Calculated properties

formula  symmetry  case  method  remark  result
gas-phase reaction SbMe2(NiPr2) → SbMe2 + NiPr2  -  -  PBE0-D3(BJ)  not checked against measurements  BDE at 298 K 204.8 kJ mol⁻¹; ΔS(298 K, 1 bar) for the reaction 194 J/(mol K)
Cu (copper)  Fm-3m  Se adatom on the (111) surface, surface: vicinal (332) (unreconstructed), step: B (close-packed, triangular microfacet), terrace width: 11.7 Å, coverage: 1 Se/7.6 Å of step, site: mid-terrace fcc hollow, coordination: 3 Cu_terrace  PBEsol  converged only to about 0.04 eV  work function change relative to the clean surface 0.15 eV
Ir(111)-(2×2)-O (θ = 1/4, fcc sites)  -  N atom (bonded to 2 H and C, and to Ir of the surface) of intact adsorbed aniline, adsorbate coverage of 0.98 per nm²  RPBE ΔSCF on r²SCAN+rVV10 geometries  its lab check passed, but had no case like this; a bond of the surface opens  N 1s core-level binding energy (CLBE, Fermi-level reference, aligned to one measured peak) 400.34 eV
monoclinic hafnium oxide  -  H_{O}, Wyckoff position 4e, coordinated by 3 Hf and 1 O at an average distance of 2.19 Å  DD-RSH-CAM  -  nearest-neighbor H-Hf distance (charge state +1) 2.10 Å; off-centre displacement of the H atom at charge +1 0.06 Å; nearest-neighbor H-Hf distance (charge state 0) 2.08 Å; off-centre displacement of the H atom at charge 0 0.13 Å; nearest-neighbor H-Hf distance (charge state -1) 2.01 Å; off-centre displacement of the H atom at charge -1 0.55 Å
amorphous InGaZnO4 generated with a cooling rate of 3 K/ps  -  In atom (bonded to 5 O at 2.07 to 2.26 Å), melt-quench model no. 8, without defects  HSE06 on r²SCAN geometries  such values missed their lab check, which had only other elements; a learned potential made the glass; the sign means little, as η is near 1  ¹¹⁵In NMR quadrupolar coupling parameter C_Q 159 MHz
V_O in an W(110)/a-Al2O3/W(110) stack with 6.2 extra O atoms per nm²  -  distance to the outermost electrode plane 3.6 Å, interface 2, in am-Al2O3, coordination 3 Al, sheet density 8.8×10¹³ cm⁻²  r²SCAN  one site in one model; only metastable here  electrons donated by the defect to the electrode (Bader) 0.03; shortest Al-Al distance across the vacancy 2.72 Å
gaseous AlMe2Et  -  name: ethyldimethylaluminium  ωB97M-V without VV10//ωB97X-D3(BJ)  -  permanent dipole moment 0.10 D
Br atom transfer from adsorbed SiBrI to the Si-terminated TaSi2(10-12) surface, leaving SiI*  -  -  r²SCAN+rVV10//rev-vdW-DF2  not checked against measurements  reaction energy at infinite separation of the adsorbed species -0.94 eV
bixbyite In2O3  Ia-3  Ga on In's site, S6-symmetric In site, charge +2, no free-carrier scattering, 1e20 defects/cm³, 300 K, relaxation-time approximation  HSE06 (partly with r²SCAN force constants) + T-matrix and Boltzmann transport  the same calculation in r2SCAN missed its lab check on dopants that give free carriers; the defect's scattering is probably a little low; rough, as an atom is too loosely held to be harmonic  frequency up to which the spectral thermal conductivity integrates to 50% of κ_lat 1.2 THz; cutoff phonon mean free path for 50% accumulation of κ_lat 180 nm
rutile TiO2 with 1 Be for Ti and 1 interstitial Be in 16 formula units  -  lowest arrangement found, stress-free, space group C2/m, the ideal rutile cell's axes a ≤ b, single domain at 0 K and fixed strain  LDA  the same calculation in r2SCAN+rVV10 missed its lab check; the rutile cell is partly reconstructed; the rutile cell can't hold a distortion that may lower it; undoped rutile TiO2 comes out much too soft  secant permittivity along c between ±1 MV/cm 170; induced polarization ΔPc (E ∥ c, 1 MV/cm) 14.94 μC/cm²; dielectric energy density at an applied field of 1 MV/cm in the c direction 7.14 J/cm³
amorphous SiO2 with 4.1 OH per nm²  -  band of the Si-H stretch of SiH bonded to two Cl and O (one mode per cell) at the reacting site before the step O-SiHCl2* + H2O → O-SiHCl(OH)* + HCl (earlier: SiHCl3 binds at O-H and loses Cl as HCl), 1.5 nm² cell  r²SCAN+rVV10  not checked against measurements; one small patch, and a learned potential made the glass  infrared intensity per cell for polarization perpendicular to the surface 12 km/mol
gaseous ZrOCl  -  name: chlorooxozirconium  binary-encounter-Bethe (BEB) theory on Hartree-Fock orbitals with an ωB97M-V threshold  not checked against measurements; Hartree-Fock's electronic state may differ from DFT's  total electron-impact ionization cross section at the peak 9.16 Å²; electron energy at the ionization cross section maximum 72 eV
[TiO(H2O)5]2+ in water  -  geometry: octahedral, multiplicity: 1  ωB97M-V/SMD//B3LYP-D4 with no outer waters  -  Wiberg index of the titanium–oxo bond 2.12; smallest Wiberg bond order among the Ti–OH2 bonds 0.18; maximum titanium–water bond order (Wiberg) 0.40
decomposition step of surface-bound cyclic CH(O)CH2CHCHCHCH to cyclic CCHCH2CH(O)CHCH plus adsorbed H on Ru(10-15)  -  -  harmonic transition-state theory on RPBE//rev-vdW-DF2  -  log10 k_fwd (s⁻¹) at 200 °C 7.0; log10 k_fwd (s⁻¹) at 300 °C 8.1; log10 k_fwd (s⁻¹) at 400 °C 8.9; log₁₀(k_−1/s⁻¹), reverse step, per site with θ = 1 for each reacting adsorbate, T = 300 °C 9.4
gas-phase reaction AsMe2(OH) → AsMe2 + OH  -  -  PBE0-D3(BJ)  -  R(As-O_LG) in the reactant, LG = leaving group 1.810 Å; total Wiberg-Mayer bond order to the dissociating ligand 0.81; relaxed force constant of the bond that breaks 334 N/m; Bader charge of the leaving ligand in the reactant -0.61 e; vertical electronic dissociation energy (unrelaxed fragments) 355 kJ mol⁻¹
aqueous cleavage of the Si-H bond of Si-H on the dimer of a nine-atom cage cut from Si(100) and capped with H (a cluster model of silicon) by OH⁻  -  plus 3 explicit H2O, etchant conc. 1 M, proceeding associatively  LC-ωPBE-D3(BJ)/SMD//B3LYP-D4  this method missed its lab check; in ωB97M-V/SMD it lies below a neighboring minimum, so is no barrier from that side  ΔG(separated reactants → H-transfer TS3) at 25 °C 66.4 kJ mol⁻¹
gaseous SiMe2(OMe)⁻  -  singlet, anion of: methoxodimethylsilicon  ωB97X-D3(BJ)  -  Si Hirshfeld charge -0.11 e; min. Hirshfeld charge per Me ligand -0.27 e; max. Hirshfeld charge on one Me ligand -0.26 e; Hirshfeld (stockholder) charge of coordinated methoxide -0.35 e
aqueous conversion of [La(C2H4O7P2)(H2O)5]⁻ (distorted dodecahedral, singlet, ligand bound by 3 phosphoryl O, protonated at alcohol O) to [La(C2H4O7P2)(H2O)4]⁻ (pentagonal bipyramidal, singlet, ligand bound by 3 phosphoryl O, protonated at alcohol O)  -  balanced by liquid water; ligand, in any protonation state: 1-hydroxyethane-1,1-diphosphonate  PBE0-D3(BJ)/SMD//B3LYP-D4 with no outer waters  not checked against measurements  ΔG° at 25 °C -9.0 kJ mol⁻¹
Ga in place of one Ni atom 2.0 Å below the ferromagnetic Ni(111) surface  -  -  r²SCAN+rVV10 on rescaled rev-vdW-DF2 geometries  the same calculation in rev-vdW-DF2 missed its lab check on pure metals  incorporation energy of Ga in place of Ni (Ga supplied by gaseous GaH3 minus 3/2 H2, removed atom added to the ferromagnetic Ni crystal) -2.55 eV; seg. energy (ref. like site at depth 4.0 Å, negative favors this site) -0.04 eV
electron-impact ion-pair formation from gas-phase Ge(NCO)4 yielding Ge(NCO)3⁺ and NCO⁻  -  -  ωB97M-V//ωB97X-D3(BJ)  not checked against measurements  minimum energy thermochemically required for the reaction at 0 K 8.66 eV
amorphous In-Ga-Zn-O (In:Ga:Zn = 4:1:1)  -  O atom (bonded to 4 In; 2.66 Å from the defect) at an O vacancy holding one H (charge +1; as H on metal; the missing O was bonded to 4 In; nearest metals In at 2.0 Å, In at 2.1 Å, In at 2.2 Å, In at 2.8 Å and In at 3.7 Å)  r²SCAN  such values missed their lab check; a learned potential made the glass  ¹⁷O quadrupole coupling constant (C_Q) -3.09 MHz; asymmetry parameter of the nuclear quadrupole interaction 0.58
wurtzite CoO(0001) with 5.7 bridging OH per nm² (a model of cobalt's native oxide)  -  reaction C6H6N* + H2O → aniline + OH* at a full inhibitor layer of aniline (bound by aniline + OH* → C6H6N* + H2O; 3.6 per nm²), 1.40 nm² cell, gas at 10 Pa  transition-state theory on r²SCAN+rVV10  this method missed its lab check on layers' densities and losses  Arrhenius desorption energy E_des of the gaseous product, T = 250 °C 0.85 eV; log₁₀ of the Arrhenius prefactor for desorption of the gaseous reaction product, in s⁻¹, at 250 °C 18.7; decadic logarithm of the rate constant for release of the gaseous product from the surface in s⁻¹ at 250 °C 10.5; log10 of the reaction probability at 250 °C -1.2
Ta(HBr)NBr2* dissociation into TaNBr2* + HBr* on the nitrogen-terminated (10-11) surface of ε-TaN  -  -  harmonic transition-state theory on RPBE//rev-vdW-DF2  no saddle, as the path falls straight to the products  log10 k_fwd (s⁻¹) at 200 °C 12.1; log10 k_fwd (s⁻¹) at 300 °C 12.1; log10 k_fwd (s⁻¹) at 400 °C 12.1; log₁₀(k_−1/s⁻¹), reverse step, per site with θ = 1 for each reacting adsorbate, T = 300 °C 6.2
gaseous MoBr3⁻  -  anion of: molybdenum tribromide  ωB97M-V//ωB97X-D3(BJ)  -  multiplicity of the electronic ground state 5